Computed values

compound	system	method	remark	log10 of the net rate per site in s⁻¹, ignoring competing reactions (150 °C)	log10 of the net rate per site in s⁻¹, ignoring competing reactions (250 °C)	log10 of the net rate per site in s⁻¹, ignoring competing reactions (350 °C)
amorphous SiO2 surface bearing 4.1 OH groups per nm²	reaction O-H* + AlCl3 → O-AlCl2* + HCl at a full inhibitor layer of (dimethylamino)trimethylsilane (bound by SiMe3(NMe2) + H* → SiC3H9* + C2H7N; 2.8 per nm²), 1.45 nm² periodic slab, gas held at 10 Pa	transition-state theory on optB88-vdW//r2SCAN+rVV10	not checked against measurements; one patch of a glass that a learned potential made; the slab has a lower form; with estimated vibrations	-4.9	-4.1	-3.5